formula  method  remark  DC electrical resistivity at 300 K in the Kubo–Greenwood formalism [μΩ-cm]
glassy Ni<sub>27</sub>Ta<sub>73</sub>  r2SCAN  a learned potential made the glass; some cells are partly ordered  147
Ta<sub>0.5</sub>N<sub>0.3</sub>Si<sub>0.2</sub> glass  r2SCAN  a learned potential made the glass  272
glassy Ca<sub>36</sub>Mg<sub>45</sub>Zr<sub>19</sub>  r2SCAN  a learned potential made the glass; the alloy has partly unmixed  127
amorphous Ni50Ti28N22  r2SCAN  a learned potential made the glass; the alloy has partly unmixed; some cells are partly ordered  204
glassy Mo<sub>65</sub>Ni<sub>35</sub>  r2SCAN  a learned potential made the glass  113
Mo<sub>15</sub>N<sub>23</sub>Ni<sub>62</sub> glass  r2SCAN  a learned potential made the glass  157
glassy Mo<sub>58</sub>Nb<sub>12</sub>P<sub>14</sub>Ti<sub>16</sub>  r2SCAN  a learned potential made the glass  144
glassy Ti<sub>0.5</sub>Zr<sub>0.5</sub>  r2SCAN  a learned potential made the glass  162
Mo<sub>58</sub>N<sub>33</sub>Ti<sub>9</sub> glass  r2SCAN  a learned potential made the glass; some cells are partly ordered  188
glassy Ni<sub>0.5</sub>Ta<sub>0.3</sub>B<sub>0.2</sub>  r2SCAN  a learned potential made the glass  184
glassy Au<sub>31</sub>Ni<sub>44</sub>P<sub>25</sub>  r2SCAN  a learned potential made the glass; the alloy has partly unmixed  154
glassy Mo<sub>49</sub>Zr<sub>51</sub>  r2SCAN  a learned potential made the glass  130
glassy B<sub>17</sub>Ni<sub>63</sub>W<sub>20</sub>  r2SCAN  a learned potential made the glass  141
glassy Cu<sub>24</sub>Zr<sub>76</sub>  r2SCAN  a learned potential made the glass  156
glassy Ni<sub>8</sub>Ta<sub>33</sub>Ti<sub>59</sub>  r2SCAN  a learned potential made the glass; some cells are partly ordered  165
glassy Nb<sub>32</sub>Ni<sub>18</sub>W<sub>50</sub>  r2SCAN  a learned potential made the glass; some cells are partly ordered  131
amorphous Mo60W40  r2SCAN  a learned potential made the glass; some cells are partly ordered  112
glassy Ni<sub>65</sub>Zn<sub>35</sub>  r2SCAN  a learned potential made the glass; some cells are partly ordered  99.7
glassy Cu<sub>74</sub>Y<sub>26</sub>  r2SCAN  a learned potential made the glass  115
amorphous B40Mo31W19Ti10  r2SCAN  a learned potential made the glass  178
glassy Al<sub>20</sub>B<sub>34</sub>Mo<sub>46</sub>  r2SCAN  a learned potential made the glass  210
glassy Cu<sub>64</sub>Ti<sub>13</sub>Y<sub>23</sub>  r2SCAN  a learned potential made the glass  161
glassy Ir<sub>37</sub>W<sub>63</sub>  r2SCAN  a learned potential made the glass; some cells are partly ordered  151
glassy Al<sub>5</sub>Hf<sub>26</sub>Nb<sub>18</sub>Ti<sub>51</sub>  r2SCAN  a learned potential made the glass; some cells are partly ordered  174
amorphous Zr47Cu31Al13Ni9  r2SCAN  a learned potential made the glass  172
amorphous Zr79B13Si8  r2SCAN  a learned potential made the glass  179
glassy Ni<sub>49</sub>Ta<sub>51</sub>  r2SCAN  a learned potential made the glass  154
amorphous W57Ti35Zn8  r2SCAN  a learned potential made the glass; some cells are partly ordered  155
amorphous Mo51Si49  r2SCAN  a learned potential made the glass  205
glassy Ni<sub>0.5</sub>W<sub>0.5</sub>  r2SCAN  a learned potential made the glass  136
glassy Ni<sub>66</sub>W<sub>34</sub>  r2SCAN  a learned potential made the glass; some cells are partly ordered  134
amorphous Ta65Ir21Si14  r2SCAN  a learned potential made the glass  186